DFT results

Crystal  Case  Theory  Remark  Result
amorphous HfO₂ with 6.7 OH/nm²  reaction O-H* + HfCl4 → O-HfCl3* + HCl at a full inhibitor layer of benzoic acid (bound by PhCOOH + OH* → C7H5O2* + H2O; 5.0 per nm²), less one molecule per cell,, surface cell area 1.19 nm²  ωB97M-V//r²SCAN+rVV10  not checked against measurements; a surface atom is drawn up, over an unknown barrier; one patch of a glass that a learned potential made; the inhibitors move aside, over an unknown barrier  reaction energy (from the separated reactants to the separated products) 0.12 eV
clean TiN(100)  reaction C2H3O2* + H2 → AcOH + H* at a full inhibitor layer of acetic acid (bound by AcOH → C2H3O2* + ½ H2; 5.6 per nm²), surface cell area 1.78 nm²  r²SCAN+rVV10  this method missed its lab check on layers' densities and losses  reaction energy (from the separated reactants to the adsorbed products) 1.04 eV; reaction energy (from the separated reactants to the separated products) 2.88 eV; desorption energy of the gaseous product 1.84 eV
OH-terminated α-cristobalite SiO₂(101) (single silanols, 4.9 OH/nm²)  reaction O-H* + HfCl4 → O-HfCl3* + HCl at a full inhibitor layer of (dimethylamino)trimethylsilane (bound by SiMe3(NMe2) + H* → SiC3H9* + C2H7N; 2.5 per nm²), less one molecule per cell,, surface cell area 1.63 nm²  HSE06-D3(BJ)//r²SCAN+rVV10  not checked against measurements  reaction energy (from the separated reactants to the separated products) -0.28 eV
H-terminated Ru(0001) with one H atom in every fcc hollow  reaction Ru(tmm)(CO)3 → Ru(tmm)(CO)2* + CO* (Ru(tmm)(CO)3 = tricarbonyl(trimethylenemethane)ruthenium), surface cell area 1.01 nm²  rev-vdW-DF2//r²SCAN+rVV10  not checked against measurements  reaction energy (from the separated reactants to the adsorbed products) -0.09 eV